crystal & symmetry & method & result \\
\hline
BaLaMg2In2 & P-3m1 & r2SCAN & interband ε2 (3 eV) 9.8; interband ε2 (5 eV) 4.6 \\
Pd$_{8}$Se & I4/mmm, tetragonal & r2SCAN & interband ε2 (0.5 eV) 123; interband ε2 (0.75 eV) 104; interband ε2 (1 eV) 96; interband ε2 (1.25 eV) 52; interband ε2 (1.5 eV) 30; interband ε2 (2 eV) 18 \\
Ba2AgAu3Sb4 & P-4m2 & r2SCAN+rVV10 & interband ε2 (0.5 eV) 42; interband ε2 (0.75 eV) 23; interband ε2 (1 eV) 17; interband ε2 (1.25 eV) 9.6; interband ε2 (1.5 eV) 10; interband ε2 (2 eV) 15 \\
AgCu$_{2}$SbS$_{4}$ & I$\bar{4}$2m, tetragonal & r2SCAN & interband ε2 (3 eV) 8.7; interband ε2 (5 eV) 5.9 \\
Ti$_{2}$CTe & R3m, rhombohedral & r2SCAN & interband ε2 (3 eV) 12; interband ε2 (5 eV) 13 \\
Mo$_{12}$P$_{7}$ & P$\bar{6}$, hexagonal & r2SCAN & interband ε2 (0.5 eV) 100; interband ε2 (0.75 eV) 72; interband ε2 (1 eV) 63; interband ε2 (1.25 eV) 47; interband ε2 (1.5 eV) 35; interband ε2 (2 eV) 29 \\
HfTiAs & P4/nmm, tetragonal & r2SCAN & interband ε2 (3 eV) 14; interband ε2 (5 eV) 8.8 \\
ZrAsS & Immm & r2SCAN & interband ε2 (3 eV) 14; interband ε2 (5 eV) 9.9 \\
TiIrAl & P63/mmc & r2SCAN & interband ε2 (0.5 eV) 79; interband ε2 (0.75 eV) 54; interband ε2 (1 eV) 45; interband ε2 (1.25 eV) 41; interband ε2 (1.5 eV) 30; interband ε2 (2 eV) 21 \\
Zr2C & P-3m1 & r2SCAN & interband ε2 (3 eV) 14; interband ε2 (5 eV) 9.0 \\
Ag$_{2}$ZnAl & Cm, monoclinic & r2SCAN & interband ε2 (3 eV) 13; interband ε2 (5 eV) 3.2 \\
Ti$_{4}$ZnAl$_{5}$ & P4/m, tetragonal & r2SCAN & interband ε2 (0.5 eV) 77; interband ε2 (0.75 eV) 43; interband ε2 (1 eV) 35; interband ε2 (1.25 eV) 29; interband ε2 (1.5 eV) 26; interband ε2 (2 eV) 19 \\
Pt$_{4}$CuZn & P4/mmm, tetragonal & r2SCAN & interband ε2 (0.5 eV) 50; interband ε2 (0.75 eV) 45; interband ε2 (1 eV) 35; interband ε2 (1.25 eV) 32; interband ε2 (1.5 eV) 26; interband ε2 (2 eV) 19 \\
ScHf$_{2}$Ni$_{3}$ & P4/mmm, tetragonal & r2SCAN & interband ε2 (0.5 eV) 78; interband ε2 (0.75 eV) 37; interband ε2 (1 eV) 25; interband ε2 (1.25 eV) 14; interband ε2 (1.5 eV) 8.1; interband ε2 (2 eV) 9.4 \\
ThSi2-type GdSi$_{2}$ & - & r2SCAN & interband ε2 (0.5 eV) 102; interband ε2 (0.75 eV) 57; interband ε2 (1 eV) 46; interband ε2 (1.25 eV) 35; interband ε2 (1.5 eV) 27; interband ε2 (2 eV) 17 \\
Ca$_{4}$Au$_{10}$In$_{3}$ & Cmce, orthorhombic & r2SCAN & interband ε2 (3 eV) 6.2; interband ε2 (5 eV) 5.0 \\
Zr2AuP & R-3m & r2SCAN & interband ε2 (0.5 eV) 49; interband ε2 (0.75 eV) 44; interband ε2 (1 eV) 34; interband ε2 (1.25 eV) 31; interband ε2 (1.5 eV) 28; interband ε2 (2 eV) 15 \\
Pd$_{7}$P$_{3}$ & R$\bar{3}$, rhombohedral & r2SCAN & interband ε2 (3 eV) 9.8; interband ε2 (5 eV) 7.8 \\
TaCrB$_{4}$ & P6/mmm, hexagonal & r2SCAN & interband ε2 (0.5 eV) 47; interband ε2 (0.75 eV) 53; interband ε2 (1 eV) 50; interband ε2 (1.25 eV) 44; interband ε2 (1.5 eV) 34; interband ε2 (2 eV) 26 \\
BaPd8P2 & C2/m & r2SCAN & interband ε2 (0.5 eV) 58; interband ε2 (0.75 eV) 41; interband ε2 (1 eV) 33; interband ε2 (1.25 eV) 27; interband ε2 (1.5 eV) 24; interband ε2 (2 eV) 19 \\
SrLa$_{2}$Pd$_{2}$ & P4/mbm, tetragonal & r2SCAN & interband ε2 (3 eV) 8.5; interband ε2 (5 eV) 5.5 \\
SmB2C2 & P4/mbm & r2SCAN & interband ε2 (3 eV) 4.7; interband ε2 (5 eV) 4.8 \\
Zr$_{3}$PtN & Cmcm, orthorhombic & r2SCAN & interband ε2 (0.5 eV) 43; interband ε2 (0.75 eV) 41; interband ε2 (1 eV) 32; interband ε2 (1.25 eV) 29; interband ε2 (1.5 eV) 27; interband ε2 (2 eV) 20 \\
Rh & Cmcm, orthorhombic & r2SCAN & interband ε2 (3 eV) 18; interband ε2 (5 eV) 5.0 \\
Sc$_{6}$CuSn$_{2}$ & P$\bar{6}$2m, hexagonal & r2SCAN & interband ε2 (0.5 eV) 32; interband ε2 (0.75 eV) 21; interband ε2 (1 eV) 25; interband ε2 (1.25 eV) 24; interband ε2 (1.5 eV) 20; interband ε2 (2 eV) 11 \\
Sr$_{2}$Cu$_{3}$Zn & Fmmm, orthorhombic & r2SCAN & interband ε2 (0.5 eV) 48; interband ε2 (0.75 eV) 23; interband ε2 (1 eV) 12; interband ε2 (1.25 eV) 12; interband ε2 (1.5 eV) 20; interband ε2 (2 eV) 9.8 \\
Y$_{5}$As$_{4}$Te & Immm, orthorhombic & r2SCAN+rVV10 & interband ε2 (0.5 eV) 9.3; interband ε2 (0.75 eV) 2.1; interband ε2 (1 eV) 0.98; interband ε2 (1.25 eV) 0.65; interband ε2 (1.5 eV) 1.5; interband ε2 (2 eV) 6.4 \\
Hf6Pt7Al16 & Fm-3m & r2SCAN & interband ε2 (0.5 eV) 43; interband ε2 (0.75 eV) 23; interband ε2 (1 eV) 24; interband ε2 (1.25 eV) 15; interband ε2 (1.5 eV) 17; interband ε2 (2 eV) 16 \\
Sn$_{4}$Sb$_{3}$ & R$\bar{3}$m, rhombohedral & r2SCAN+rVV10 & interband ε2 (3 eV) 6.0; interband ε2 (5 eV) 4.6 \\
Cu$_{8}$AlSi$_{2}$ & Immm, orthorhombic & r2SCAN & interband ε2 (3 eV) 11; interband ε2 (5 eV) 7.1 \\
ZrNbW & Imma, orthorhombic & r2SCAN & interband ε2 (3 eV) 18; interband ε2 (5 eV) 11 \\
MnNi$_{2}$Ir & I$\bar{4}$m2, tetragonal & r2SCAN & interband ε2 (3 eV) 20; interband ε2 (5 eV) 6.1 \\